DFT results

DFT (r2SCAN) run on MgTaNb2 (Cmme) finished: bulk modulus B = 120 GPa
DFT (PBEsol) run on NaRhIrP (Cmcm) finished: bulk modulus B = 133 GPa
DFT (r2SCAN) run on Cs4Li4Cu2Ga2Se5S3 (C2) finished: bulk modulus B = 27 GPa
DFT (r2SCAN) run on Rh5IrAs3 (Imm2) finished: bulk modulus B = 218 GPa
DFT (r2SCAN) run on monoclinic O14Re2Ti5 (P21/c) finished: bulk modulus B = 238 GPa
DFT (r2SCAN) run on rhombohedral AsHfRbSe (R3m) finished: bulk modulus B = 48 GPa
DFT (r2SCAN) run on orthorhombic Ga2Ir3Mn (Immm) finished: bulk modulus B = 239 GPa
DFT (r2SCAN) run on Ta2FeNiGe2 (P21/m) finished: bulk modulus B = 196 GPa
r²SCAN+U run on monoclinic MnNi27O28 (C2/m) finished: bulk modulus B = 210 GPa
r²SCAN+rVV10 run on rhombohedral HNa7O4 (R3m) finished: bulk modulus B = 43 GPa
r²SCAN+rVV10 run on monoclinic ordered InSb0.25As0.25P0.5 (C2) finished: bulk modulus B = 61 GPa
r²SCAN+rVV10 run on hexagonal Bi2Ge3O9 (P63/m) finished: bulk modulus B = 58 GPa
DFT (r2SCAN) run on SrBe2As2 (P-3m1) finished: bulk modulus B = 70 GPa
DFT (r2SCAN) run on rhombohedral FeNi3Si4 (R3) finished: bulk modulus B = 206 GPa
DFT (r2SCAN) run on monoclinic P2Pb2S6 (P21/c) finished: bulk modulus B = 34 GPa
DFT (r2SCAN) run on Sr5BiP2F (I4/mcm) finished: bulk modulus B = 43 GPa